hcp Ru (space group P63/mmc), +2.25% biaxial strain in the (10-10) plane by rSCAN -> density of states within about 0.2 eV of the Fermi level 0.843 states/eV per atom, mean Fermi velocity 6.363 10⁵ m/s, energy relative to the unstrained cell 27.23 meV/atom, mean in-plane stress, positive in tension 14.19 GPa